Computed values

crystal, system, method, remark, thermodynamically stable charge state for all Fermi levels in the In0.5Ga0.5As gap [e]
Ga dangling bond (backed by two As and one O) with added Cl near the interface of Al2O3 on cation-terminated In0.5Ga0.5As(001), "0.4 Å into In0.5Ga0.5As from interface 1 (cation-terminated top (001) face of In0.5Ga0.5As, in contact with Al2O3)", HISS, one site in one model; shallow levels aren't counted; a lower structure may be missing, 0.00